At the PBEsol+D3 level, tetragonal Sr2CaSbBr2Cl [P4/mmm, tetragonal] shows an atomic volume of 33.4 Å³ per atom.

At the PBEsol level, orthorhombic ordered Mg0.5Cd0.5Se0.25S0.75 [Pmm2, orthorhombic] shows a hole effective mass mh* harmonically averaged over directions of 0.467 m_0, a Hill-averaged shear modulus GH of 42.08 GPa, a modulus of elasticity (Hill average) of 106.8 GPa, a Γ-point frequency of the computational cell's topmost phonon branch of 274.2 cm-1, a mixing enthalpy with respect to Pmmn MgCdS2 and Pmmn MgCdSe2 of 12.98 meV atom⁻¹ and a Poisson's ratio (Voigt–Reuss–Hill average) of 0.269.

According to PET-OMAD-S (machine-learned potential), TaIr5Al4 [P4/mmm] has a Hill-averaged shear modulus GH of 119.6 GPa, a modulus of elasticity (Hill average) of 307.7 GPa, a single-crystal elastic constant C11 of 412.9 GPa, a single-crystal elastic constant C12 of 140.8 GPa, a single-crystal elastic constant C13 of 180.0 GPa and a single-crystal elastic constant C33 of 332.0 GPa.

According to r²SCAN, tetragonal Sc4HfCu [P4/mmm, tetragonal] has a calculated electronic band gap of 0.00 eV.

At the GW (G0W0@r²SCAN) level, triclinic Na2InSbI5Br [P1, triclinic] shows a calculated electronic band gap of 2.28 eV.

At the HSE06 level, AlSc2Hf [P4/mmm] shows a calculated electronic band gap of 0.00 eV.

According to PBEsol, monoclinic RhAl3 [C2/c, monoclinic] has a min. optical phonon freq. at Γ (imag. as negative) of 115.2 cm-1, an electron-phonon coupling constant λ of 0.394 and an electron MFP at 300 K of 6.789 nm.

At the MACE-MPA-0 (machine-learned potential) level, cubic Nb3AsN [Pm-3m, cubic] shows a min. optical phonon freq. at Γ (imag. as negative) of -44.91 cm-1.

At the PBEsol level, tetragonal CaRhAl4Si2 [P4/mmm, tetragonal] (in the SrRhAl4Si2 lattice) shows a density of states within about 0.2 eV of the Fermi energy of 0.225 states/eV per atom.

At the HSE06 level, orthorhombic Rb2Pd3Se4 [Fmmm, orthorhombic] (in the Cs2Pd3Se4 lattice) shows a calculated min. direct gap of 1.970 eV.

According to r²SCAN, CsMgSbBr6 [P312] has a cell length a of 7.103 Å, a c of 8.233 Å, a D_calc of 3.501 g/cc, an average nearest-neighbor distance of 2.810 Å, a shortest center-to-vertex distance in the Sb coordination polyhedron of 2.820 Å and a longest Sb bond length in the first coordination shell of 2.820 Å.

Measurements on unstrained WSe2 (phase not stated) find a band gap of 1.2 eV (multilayer, approximate). According to HSE06, WSe2 [R3m] (on the lattice of WS2) has a calculated electronic band gap of 1.12 eV.

When BiOBr (P4/nmm) is measured, the smallest direct gap is 3.0 eV (293 K, optical absorption). At the HSE06 level, tetragonal BiOBr [P4/nmm] shows a calculated min. direct gap of 3.417 eV.

According to PET-OMat-S (machine-learned potential), orthorhombic Hf2ZrTa3Mn6 [Cmmm, orthorhombic] has an atomic volume of 15.1 Å³ per atom.

According to HSE06, tetragonal CaAuCuSi2 [I-4m2, tetragonal] has a min. optical phonon freq. at Γ (imag. as negative) of 88.78 cm-1.

At the rMS-RPBEl level, MgPd5 [Cmmm] (+1.2% biaxial strain in the (001) plane) shows an atomic volume of 15.1 Å³ per atom.

At the r²SCAN level, MgWRh2 [P4/mmm] (+3% biaxial strain in the (100) plane) shows a c of 7.363 Å, a D_calc of 11.17 g/cc, an average nearest-neighbor distance of 2.725 Å, a shortest center-to-vertex distance in the W coordination polyhedron of 2.697 Å, a longest W bond length in the first coordination shell of 2.960 Å and a lattice strain Δd/d0 of the (100) planes of -1.769 %.

According to PBEsol, KMg4Bi3 [R-3m] has an atomic volume of 31.7 Å³ per atom.

At the PBE0 level, monoclinic GeSiN2O [Cm, monoclinic] shows a calculated electronic band gap of 6.16 eV.

At the PBEsol level, IrPt3Rh4 [R-3m] (at 4.5 GPa) shows an atomic volume of 13.9 Å³ per atom.

According to PBEsol, rhombohedral Mo3N [R-3c, rhombohedral] (in the Ti3N lattice) has an ab-plane electron-phonon resistivity at 300 K of 49.13 micro-ohm cm, a phonon-limited resistivity along the c axis at 300 K of 33.98 micro-ohm cm, an electron-phonon coupling constant λ of 0.818 and an electron MFP at 300 K of 2.316 nm.

According to PBEsol, cubic BaSrSi [F-43m, cubic] (remark: without LO-TO splitting) has a highest-frequency Γ mode without LO–TO splitting of 173 cm-1.

According to OFR2, tetragonal ordered Mg3Al0.5In0.5 [P4/mmm, tetragonal] has an enthalpy of formation of -0.05 eV per atom.

According to rev-vdW-DF2, Te2As2S [R-3m] (at 2 GPa) has a dilatation ΔV/V of -4.567 %.